LaAgO2(11-20) (space group R-3m), 7.7 Å thick layer by MACE-MPA-0 (machine-learned potential) → γ_surf 0.7 J m⁻²
Si3CGe2(100) (space group I-4m2), 7.2 Å thick layer by PBE (remark: doubtful: it includes the strain energy of another functional's geometry) → γ_surf 0.8 J m⁻²
NiZnSn8 (space group C222), (100) surface, 9.7 Å film by PET-OMat-S (machine-learned potential) → γ_surf 0.5 J m⁻²
hexagonal close-packed titanium(0001), 18.6 Å thick layer by r2SCAN (remark: doubtful: it includes the strain energy of another functional's geometry) → γ_surf 2.2 J m⁻² [experimental value: Ti (P63/mmc): mean surface energy = 1.7 J/m²]
Hf4N3(100) (space group I4/mmm), 4.5 Å thick layer by PBEsol (remark: doubtful: it includes the strain energy of another functional's geometry) → γ_surf 1.9 J m⁻²
zincblende copper monobromide(110), 15.8 Å thick layer by RPBE (remark: doubtful: it includes the strain energy of another functional's geometry) → γ_surf -0.1 J m⁻²
α-MoSi2 (space group I4/mmm), (001) surface, 11.7 Å film by PBEsol → γ_surf 2.6 J m⁻²
Ta2W2Mo(110) (space group I4mm), 4.6 Å thick layer by PBE → γ_surf 2.9 J m⁻²
elemental ruthenium(10-10), 14.1 Å thick layer by PET-MAD-S 1.6 (machine-learned potential) → γ_surf 3.0 J m⁻²
Pt2AgCu4Al3(010) (space group Cm), 8.4 Å thick layer by r2SCAN (remark: doubtful: it includes the strain energy of another functional's geometry) → γ_surf 1.4 J m⁻²
digallium trisulfide(11-20) (space group R-3c), 9.3 Å thick layer by PBE → γ_surf 0.3 J m⁻²
TiTaAl4(010) (space group Amm2), 5.9 Å thick layer by MACE-MPA-0 (machine-learned potential) → γ_surf 1.8 J m⁻²
CaMnSn (space group P4/nmm), (100) surface, 4.4 Å film by PBEsol (remark: not the ground state) → γ_surf 1.0 J m⁻²
ordered MgSe0.25Te0.75(010) (space group Cm), 9.0 Å thick layer by PBE → γ_surf 0.3 J m⁻²
hafnium(IV) oxide(100) (space group P42/nmc), 5.4 Å thick layer by MACE-MPA-0 (machine-learned potential) → γ_surf 1.6 J m⁻²
MgZnTe2 (space group Pmn21), (100) surface, 8.9 Å film by PBE → γ_surf 0.2 J m⁻²